Crystal	Symmetry	Case	Functional	Remark	K0 [GPa]
Ti10PdPt	C2/m	-	GGA-PBEsol	-	138
Ca6NAsBi2	Fm-3m	-	MACE-MPA-0 (machine-learned potential)	-	49
TaMnAu6	C2/m	-	GGA-PBEsol	-	179
Sn4ZnTe5	I4	-	PET-OMAD-S (machine-learned potential)	-	40
Cs4KCuO2Te	P4/mmm	on the lattice of Cs4KCuO2Se	GGA-PBEsol	-	25
Pd4Ag2AlZn	P4/mmm	-	HSE06 hybrid DFT	-	133
AlYZn2	Fm-3m	-	r2SCAN meta-GGA	-	80
Sc3Au2In	P4/mmm	-	SevenNet-l3i5 (machine-learned potential)	-	83
K2PbI4	Imma	-	GGA-PBEsol	-	16
ZrFeNi6	P4/mmm	-	r2SCAN meta-GGA	-	195
GaFe	Pm-3m	-	GGA-PBEsol	-	201
ordered AlP0.4As0.2Sb0.4	R3m	R3m-ordered, unlike-pair fraction 21%	PET-MAD-S 1.6 (machine-learned potential)	-	64
Hf2MoSi2	C2/m	-	PET-OMat-S (machine-learned potential)	-	162
Fe5BGe2	I4/mcm	constrained to the Fe5BSi2 lattice	PET-OMat-S (machine-learned potential)	-	236
Cd2Zn4SeTe5	P3m1	-	r2SCAN meta-GGA	-	47
UFe4C4	I4/m	-	SevenNet-l3i5 (machine-learned potential)	doubtful: the cell is unstable against strain in DFT	165
ordered Mg0.5Hg0.25Zn0.25S	I-42m	-	PET-OMat-S+D3(BJ) (machine-learned potential)	-	62
Co2RuPd	P21/m	-	PET-OMat-S (machine-learned potential)	-	189
CaLaNi4As4	P4/mmm	-	HSE06 hybrid DFT	-	109
K2CdSiSe4	I-42m	-	PET-MAD-S 1.6 (machine-learned potential)	doubtful: the cell is unstable against strain in DFT	29
Y4As3Bi	Cmmm	-	PET-OMat-S (machine-learned potential)	-	68
WTaCo8Al2	P3m1	-	EAM (force field)	-	157
FeNi12Ag3	P4/mmm	-	PET-OMat-S (machine-learned potential)	-	170
V2Pt3	Cmcm	-	PET-OMat-S (machine-learned potential)	-	209
CBrN	R3m	-	DFT-LDA	-	18
VRh8	I4/mmm	-	GGA-PBEsol	-	289
NaZn2AlSe4	I-42m	-	PET-OMat-S (machine-learned potential)	-	46
Pb4SnSe3Te2	R-3m	-	PET-OMat-S (machine-learned potential)	-	44
TiMo5	Cmmm	on the lattice of HfMo5	r2SCAN meta-GGA	-	200
ordered Hg0.75Zn0.25Se0.5Te0.5	R3m	-	PET-OMat-S (machine-learned potential)	-	38
Rb2CaBr2I2	I4/mmm	constrained to the Rb2CaCl2I2 lattice	PET-MAD-S 1.6 (machine-learned potential)	-	23
RhCo3N	Pm-3m	-	PET-OMat-S (machine-learned potential)	-	198